Formula & Space group & Method & Result \\
\hline
BiRuO4 & C2/c & DFT (r2SCAN) & bismuth 6s occupation number per atom 1.7; centroid of the occupied Bi 6s PDOS (E_VBM = 0) -9.01 eV; bismuth 6p occupation number per atom 1.3; centroid of the occupied Bi 6p PDOS (E_VBM = 0) -4.47 eV; ruthenium 4d occupation number per atom 5.6; centroid of the occupied Ru 4d PDOS (E_VBM = 0) -4.45 eV \\
La2Cu2Zn & C2/c & DFT (r2SCAN) & R at λ = 450 nm 56 %; R at λ = 550 nm 66 %; R at λ = 633 nm 67 %; R at λ = 650 nm 68 % \\
ScGaI4 & C2/m & r2SCAN+rVV10 & electron effective mass m* 1.40 m0 \\
Mg2NiSn2 & C2/m & DFT (r2SCAN) & Fermi-level DOS projected onto Ni 3d orbitals (per eV per Ni atom) 0.46; Fermi-level DOS projected onto Sn 5s orbitals (per eV per Sn atom) 0.042; Fermi-level DOS projected onto Sn 5p orbitals (per eV per Sn atom) 0.48 \\
Sc6Ga2O & Fm-3m & DFT (r2SCAN) & bulk modulus B0 86 GPa \\
Au4In & C2/m & DFT (r2SCAN) & CIE 1976 lightness 89; CIELAB red-green coordinate a* -1; b* 10; C*ab 10 \\
Y10Sn3As3 & P-62m & DFT (r2SCAN) & Fermi-level DOS projected onto Y 4d orbitals (per eV per Y atom) 0.81; Fermi-level DOS projected onto Sn 5s orbitals (per eV per Sn atom) 0.005; Fermi-level DOS projected onto Sn 5p orbitals (per eV per Sn atom) 0.082; Fermi-level DOS projected onto As 4s orbitals (per eV per As atom) 0.004; Fermi-level DOS projected onto As 4p orbitals (per eV per As atom) 0.052 \\
Mg3VIr4 & P4/mmm & r2SCAN + spin-orbit coupling & mL(V) with spins along the c direction 0.050 μ_B; V orbital moment for magnetization along the a axis 0.041 μ_B \\
AgSbTeO6 & P-31c & DFT (r2SCAN) & avg. Bader charge (Ag) 0.80 e; avg. Bader charge (Sb) 3.03 e; avg. Bader charge (Te) 3.36 e; avg. Bader charge (O) -1.20 e \\
Ni2PtSn4 & R-3m & DFT (r2SCAN) & enthalpy of formation -0.3 eV atom⁻¹ \\
SrCu3Mn4O12 & Im-3 & r2SCAN+U & net magnetization 0.55 T; spin polarization at the Fermi level -9 % \\
HfPdIn5 & P4/mmm & DFT (r2SCAN) & width of the hyperbolic frequency range 0.00 eV; average imaginary part of the interband relative permittivity (800–2500 nm) 39 \\
TaAu2Zn & P4/mmm & DFT (r2SCAN) & wavelength of the dip in R(λ) 430 nm; reflectance at the dip 41 % \\
HfTi2AgN & P4/mmm & DFT (r2SCAN) & average spin moment ms per Ti site including the moments it induces 0.53 μ_B \\
AuP & Imma & DFT (r2SCAN) & ⟨V_Bader⟩(Au) 28.0 Å^3; ⟨V_Bader⟩(P) 17.6 Å^3 \\
K2FeTeO6 & R-3m & hybrid DFT (HSE06) & maximum absolute site-projected moment within Fe spheres 3.76 μ_B; maximum absolute site-projected moment within O spheres 0.19 μ_B \\